{"formula": "TiC", "sg": "Fm-3m", "case": "Ge impurity, chemical potentials bounded by the elemental phases or spontaneous vacancy formation, competing compounds not considered", "xc": "r2SCAN meta-GGA", "remark": "this method missed its lab check", "equilibrium activation energy for diffusion by the C vacancy mechanism, relative to its most stable site (Ti-rich limit) [eV]": 2.55, "Q (V_C mechanism, equilibrium, C-rich, from the most stable site) [eV]": 3.36}
{"formula": "α-cristobalite SiO2(101) with a single-silanol density of 4.9 nm⁻²", "case": "band of the skeletal bend at N bonded to two C and Zr (mixed with the Zr-N stretch of N bonded to two C and Zr; one mode per cell) at the reacting site after the step Hf-O-H* + Zr(NMe2)4 → Hf-O-Zr(NMe2)3* + HNMe2 (earlier: HfCl4 binds at O-H and loses Cl as HCl, then H2O replaces the grafted group's Cl with OH, releasing HCl (three times)), supercell cross-section 1.6 nm²", "xc": "r2SCAN+rVV10", "remark": "such values missed their lab check in r2SCAN+rVV10; the product may have lower forms", "harmonic vibrational wavenumber ν̃ [cm-1]": 482, "harmonic wavenumber after deuteration (H → D) [cm-1]": 424}
{"formula": "amorphous In-Zn-O with In:Zn = 1:2", "case": "O atom (bonded to 4 Zn; 3.85 Å from the defect) at interstitial H (charge -1; as a hydroxyl; nearest metals Zn at 2.2 Å, Zn at 2.4 Å, Zn at 2.5 Å, Zn at 2.5 Å and Zn at 2.6 Å)", "xc": "r2SCAN meta-GGA", "remark": "not checked against measurements; a learned potential made the glass; it may ionize in a larger cell; metals trap two of the electrons, and in HSE06 such forms are almost never as stable as charge +1; includes a lasting rearrangement of the glass; without the cell's charged background, about 0.2 eV higher per unit of positive charge; with the core hole its sign may differ", "initial-state O 1s core-level shift (CLS) from the mean O binding energy in the defect-free film [eV]": 0.35, "initial-state chemical shift of the O 1s XPS binding energy from the same atom's defect-free value [eV]": 0.07}
{"formula": "wurtzite ZnO(10-10) fluorinated to 11.9 F/nm²", "case": "F atom (bonded to Mo; one of 3 alike) of intact adsorbed MoF6, at a coverage of 0.75/nm²", "xc": "HSE06 ΔSCF on r2SCAN+rVV10 geometries", "remark": "not checked against measurements; the surface is metastable, as it has a lower form; partly dissociated, with a bond stretched by over 18%; at best metastable, as a reacted form is lower; a bond of the surface opens; less sure, as electrons probably drifted into a level that the hole pulls down", "chemical shift ΔE_b of the fluorine 1s binding energy relative to fluorine bonded to molybdenum in MoF6 vapour [eV]": -1.37}
{"formula": "gas-phase dissociative ionization e⁻ + AlCl2(iPr-amd) → AlCl2⁺ + iPr-amd + 2 e⁻", "case": "iPr-amd: N,N'-diisopropylacetamidinato", "xc": "ωB97M-V//ωB97X-D3(BJ)", "remark": "not checked against measurements", "minimum energy thermochemically required for the reaction at 0 K [eV]": 13.25}
{"formula": "gaseous MoCp(CO)2", "case": "name: dicarbonyl(cyclopentadienyl)molybdenum", "xc": "ωB97M-V//ωB97X-D3(BJ)", "adiabatic electron affinity (EA_a) [eV]": 1.45}
{"formula": "zincblende GaAs", "sg": "F-43m", "case": "Te–vacancy defect pair (Te_As–V_Ga), charge -2, atom: As with 3 Ga at 2.42 Å, 2.2 Å from the defect", "xc": "r2SCAN ΔSCF", "remark": "such values missed their lab check; one k-point can split like atoms by about 0.3 eV", "ΔBE(As 3d) vs. defect-free bulk [eV]": -1.14, "initial-state As 3d binding-energy shift with respect to the pristine crystal [eV]": -1.13, "final-state contribution to the As 3d core-level shift relative to the perfect crystal [eV]": -0.01}
{"formula": "fluorinated rutile GeO2(110) slab with a terminal F density of 5.6 nm⁻² and a bridging F density of 5.6 nm⁻²", "case": "etch step *GeF + HCl(g) → *GeF-Cl + H (on 1 O) (HCl splitting its H-Cl bond), supercell cross-section 1.07 nm²", "xc": "HSE06-D3(BJ)//r2SCAN+rVV10", "remark": "not checked against measurements; other bonds change too; sensitive to the slab's thickness", "reaction energy from separated reactants to product [eV]": 1.51}
{"formula": "wurtzite GaN", "sg": "P63mc", "case": "B on Ga's site next to Li on Ga's site, charge -2, C1 symmetry, local vibrational mode: the 2nd highest of 8 found about its light atoms", "xc": "r2SCAN meta-GGA", "remark": "further local modes may be missing; may lie within the host's longitudinal optical band", "mode kinetic energy fraction on N at 1.55 Å from the defect's B": 0.26, "kinetic energy distribution (KED) fraction for the B atom in the defect": 0.24, "mode kinetic energy fraction on N at 1.69 Å from the defect's B": 0.10, "mode kinetic energy fraction on N at 1.70 Å from the defect's B": 0.05, "fraction of the mode's kinetic energy on a nearby N atom": 0.05, "mode kinetic energy fraction on N at 1.72 Å from the defect's B": 0.04}
{"formula": "amorphous Ga-Zn-O with Ga:Zn = 1:5", "case": "O atom (bonded to 1 Ga and 3 Zn at 1.83 to 2.07 Å), undefected host, quenched structure no. 3", "xc": "r2SCAN with semicore states", "remark": "such values missed their lab check; a learned potential made the glass", "NQCC C_Q for ¹⁷O [MHz]": -2.76}
{"formula": "Ag(001)/P4mm-KNbO3(001)/Ag(001) junction in short circuit", "case": "17 cation planes thick, ending in NbO2, fcc Ag strained to fit the film, started as one domain, polarity named as it started, planes counted from the interface that the polarization points away from", "xc": "r2SCAN+rVV10", "remark": "not checked against measurements; the film split into two opposed domains, so its polarization and field are only means", "average Bader charge of the cations in cation plane 7 [e]": 2.82, "average Bader charge of the cations in cation plane 8 [e]": 0.83, "average Bader charge of the cations in cation plane 9 [e]": 2.80, "average Bader charge of the cations in cation plane 10 [e]": 0.83, "average Bader charge of the cations in cation plane 11 [e]": 2.80, "average Bader charge of the cations in cation plane 12 [e]": 0.83}
{"formula": "anatase TiO2", "sg": "I41/amd", "case": "Cu on Ti's site, net spin 3 μB at charge 0 and 2 μB at charge -1", "xc": "r2SCAN meta-GGA", "remark": "the same atoms are lower as another defect; the host also self-traps holes; such energies were too low in their lab check", "Franck-Condon photoionization energy for hole release from charge 0 [eV]": 1.07}
{"formula": "wet-etch step in which H3PO4 in water breaks the Si-O bond of the SiO2 cluster model Si(OH)3-OSi(OSiH3)3", "case": "1 M etchant, 3 more waters treated explicitly, associative channel", "xc": "ωB97M-V/C-PCM//B3LYP-D4", "remark": "this method missed its lab check", "Gibbs energy change ΔG for forming the prereaction complex from the separated reactants at 25 °C [kJ/mol]": 13.0, "first transition-state free energy referenced to the reactants at infinite separation (silicon–oxygen bond formation, 25 °C) [kJ/mol]": 51.1, "relative free energy ΔG of the adduct IM1 at 25 °C (separated reactants taken as zero) [kJ/mol]": 50.7, "G_rel of the 2nd TS (H transfer, 25 °C, reference: reactants at infinite separation) [kJ/mol]": 61.7, "ΔG(separated reactants → adduct Int2) at 25 °C [kJ/mol]": 62.4, "Gibbs free energy of TS3 (Si-O bond cleavage) relative to the separated reactants at 25 °C [kJ/mol]": 62.4}
{"formula": "(2×2)-O/Ru(0001) (0.25 ML, hcp hollow)", "case": "F atom (in C4F5; bonded to C; F-C 1.39 Å; one of 3 alike) of reacted hexafluorobutadiene (split into F (on Ru) and C4F5 (on O and Ru)), at a coverage of 0.99/nm²", "xc": "RPBE ΔSCF on r2SCAN+rVV10 geometries", "remark": "not checked against measurements; other products may be lower", "core-level F 1s binding-energy shift (relative to F bonded to C in gaseous C4F6, a weighted mean over 6 such atoms, after adding the adsorbate-free surface's work function) [eV]": -3.61}
{"formula": "adsorbed HCO on ZrSi2(021) (axes c < a < b) with Si termination", "xc": "rev-vdW-DF2", "smallest bond length between C of the adsorbate and Si of the surface [Å]": 1.87, "smallest bond length between C of the adsorbate and Zr of the surface [Å]": 2.50, "smallest bond length between O of the adsorbate and Zr of the surface [Å]": 2.18, "r(C–H) within the adsorbate [Å]": 1.11, "r(C–O) within the adsorbate [Å]": 1.29}
{"formula": "Hf(HCl)Cp(NH)Cl2 adsorbed on Hf/N-terminated HfN(100)", "xc": "RPBE//rev-vdW-DF2", "remark": "the same calculation in rev-vdW-DF2 missed its lab check; an adsorbate's ring lies on the surface, and has nearly left its metal; some starts fell apart, so it may be short-lived", "formation energy with Hf(s), CH4(g), HCl(g), NH3(g) and H2(g) as reference species [eV]": 0.80}